DFT results

compound, system, functional, remark, result
gas-phase reaction TeH(OH) → TeH + OH, -, ωB97M(2)//PBE0-D3(BJ), not checked against measurements; spin-orbit coupling is treated only roughly, bond dissociation enthalpy (BDE) at 298 K 253.6 kJ mol⁻¹
the gas-phase reaction Sc(nPr)Cl2 → ScCl2 + nPr, -, PBE0-D3(BJ), not checked against measurements, "bond dissociation enthalpy (BDE) at 298 K 275.9 kJ mol⁻¹; entropy of reaction, ΔS_rxn (T = 298 K, P = 1 bar) 185 J/(mol K)"
gas-phase reaction NiI2 → NiI + I, -, CCSD(T)//PBE0-D3(BJ), spin-orbit coupling is treated only roughly; the program warned about an electronic state, bond dissociation enthalpy (BDE) at 298 K 221.8 kJ mol⁻¹
gas-phase reaction LaCl3(py) → LaCl3 + pyridine, py: pyridine, ωB97M-V//PBE0-D3(BJ), not checked against measurements, bond dissociation enthalpy (BDE) at 298 K 130.2 kJ mol⁻¹; Gibbs energy change on reaction at 298 K and 1 bar 85 kJ mol⁻¹; Gibbs energy change on reaction at 500 K and 1 bar 50 kJ mol⁻¹; Gibbs energy change on reaction at 700 K and 1 bar 16 kJ mol⁻¹
gas-phase reaction BMe2(Me-amd) → BMe(Me-amd) + Me, "Me-amd: N,N'-dimethylacetamidinato", r2SCAN-D4//PBE0-D3(BJ), not checked against measurements, bond dissociation enthalpy (BDE) at 298 K 310.1 kJ mol⁻¹
gas-phase reaction GeH2Et2 → GeH2Et + Et, -, PBE0-D3(BJ), -, "bond dissociation enthalpy (BDE) at 298 K 302.7 kJ mol⁻¹; entropy of reaction, ΔS_rxn (T = 298 K, P = 1 bar) 197 J/(mol K)"
gas-phase reaction Rh(EtCp)(cod) → Rh(EtCp) + cod, "cod: 1,5-cyclooctadiene", ωB97M-V//PBE0-D3(BJ), "not checked against measurements; unsure, as CCSD(T) disagrees", bond dissociation enthalpy (BDE) at 298 K 340.0 kJ mol⁻¹; Gibbs energy change on reaction at 298 K and 1 bar 270 kJ mol⁻¹; Gibbs energy change on reaction at 500 K and 1 bar 222 kJ mol⁻¹; Gibbs energy change on reaction at 700 K and 1 bar 174 kJ mol⁻¹
gas-phase reaction Ni(CO)3(thf) → Ni(CO)2(thf) + CO, thf: tetrahydrofuran, PBE0-D3(BJ), this method missed its lab check, "bond dissociation enthalpy (BDE) at 298 K 107.6 kJ mol⁻¹; entropy of reaction, ΔS_rxn (T = 298 K, P = 1 bar) 144 J/(mol K)"
gas-phase reaction Sb(iPr)3 → Sb(iPr)2 + iPr, -, r2SCAN-D4//PBE0-D3(BJ), -, bond dissociation enthalpy (BDE) at 298 K 191.0 kJ mol⁻¹
gas-phase reaction InCl2(OCH2CF3) → InCl2 + OCH2CF3, -, CCSD(T)//PBE0-D3(BJ), not checked against measurements, bond dissociation enthalpy (BDE) at 298 K 312.8 kJ mol⁻¹
gas-phase reaction Ga(NEt2)3 → Ga(NEt2)2 + NEt2, -, PBE0-D3(BJ), not checked against measurements, "bond dissociation enthalpy (BDE) at 298 K 290.9 kJ mol⁻¹; entropy of reaction, ΔS_rxn (T = 298 K, P = 1 bar) 211 J/(mol K)"
gas-phase reaction AlMe2(OH) → AlMe(OH) + Me, -, ωB97M-V//PBE0-D3(BJ), not checked against measurements, bond dissociation enthalpy (BDE) at 298 K 354.5 kJ mol⁻¹; Gibbs energy change on reaction at 298 K and 1 bar 311 kJ mol⁻¹; Gibbs energy change on reaction at 500 K and 1 bar 280 kJ mol⁻¹; Gibbs energy change on reaction at 700 K and 1 bar 249 kJ mol⁻¹
gas-phase reaction ZrCl3(Me-amd) → ZrCl2(Me-amd) + Cl, "Me-amd: N,N'-dimethylacetamidinato", CCSD(T)//PBE0-D3(BJ), not checked against measurements, bond dissociation enthalpy (BDE) at 298 K 456.4 kJ mol⁻¹
gas-phase reaction VI4 → VI3 + I, -, CCSD(T)//PBE0-D3(BJ), the program warned about an electronic state, bond dissociation enthalpy (BDE) at 298 K 191.9 kJ mol⁻¹
gas-phase reaction Ba(NEtMe)2 → Ba(NEtMe) + NEtMe, -, ωB97M-V//PBE0-D3(BJ), not checked against measurements, bond dissociation enthalpy (BDE) at 298 K 267.9 kJ mol⁻¹; Gibbs energy change on reaction at 298 K and 1 bar 214 kJ mol⁻¹; Gibbs energy change on reaction at 500 K and 1 bar 174 kJ mol⁻¹; Gibbs energy change on reaction at 700 K and 1 bar 136 kJ mol⁻¹
the gas-phase reaction VPhCl3 → VCl3 + Ph, -, CCSD(T)//PBE0-D3(BJ), not checked against measurements; the program warned about an electronic state, bond dissociation enthalpy (BDE) at 298 K 245.9 kJ mol⁻¹
the gas-phase reaction TiCl3(dmae) → TiCl3 + dmae, dmae: 2-dimethylaminoethoxo, CCSD(T)//PBE0-D3(BJ), not checked against measurements, bond dissociation enthalpy (BDE) at 298 K 459.7 kJ mol⁻¹
gas-phase reaction BiH2(OSiMe3) → BiH2 + OSiMe3, -, ωB97M-V//PBE0-D3(BJ), not checked against measurements, bond dissociation enthalpy (BDE) at 298 K 291.9 kJ mol⁻¹; Gibbs energy change on reaction at 298 K and 1 bar 244 kJ mol⁻¹; Gibbs energy change on reaction at 500 K and 1 bar 209 kJ mol⁻¹; Gibbs energy change on reaction at 700 K and 1 bar 175 kJ mol⁻¹
the gas-phase reaction SbCl2(hmds) → SbCl2 + hmds, hmds: bis(trimethylsilyl)amido, CCSD(T)//PBE0-D3(BJ), not checked against measurements, bond dissociation enthalpy (BDE) at 298 K 315.2 kJ mol⁻¹
gas-phase reaction TiCl4(SMe2) → TiCl4 + Me2S, -, CCSD(T)//PBE0-D3(BJ), not checked against measurements, bond dissociation enthalpy (BDE) at 298 K 50.4 kJ mol⁻¹
gas-phase reaction SnH3(tBu) → SnH3 + tBu, -, r2SCAN-D4//PBE0-D3(BJ), -, bond dissociation enthalpy (BDE) at 298 K 213.0 kJ mol⁻¹
gas-phase reaction AlEt3(C2H4) → AlEt3 + C2H4, -, ωB97M(2)//PBE0-D3(BJ), this method missed its lab check; a ligand is only loosely held, bond dissociation enthalpy (BDE) at 298 K 32.7 kJ mol⁻¹
gas-phase reaction BH2(OtBu) → BH(OtBu) + H, -, ωB97M-V//PBE0-D3(BJ), not checked against measurements, bond dissociation enthalpy (BDE) at 298 K 435.7 kJ mol⁻¹; Gibbs energy change on reaction at 298 K and 1 bar 400 kJ mol⁻¹; Gibbs energy change on reaction at 500 K and 1 bar 375 kJ mol⁻¹; Gibbs energy change on reaction at 700 K and 1 bar 349 kJ mol⁻¹
gas-phase reaction Zr(NCO)4 → Zr(NCO)3 + NCO, -, ωB97M(2)//PBE0-D3(BJ), not checked against measurements, bond dissociation enthalpy (BDE) at 298 K 500.2 kJ mol⁻¹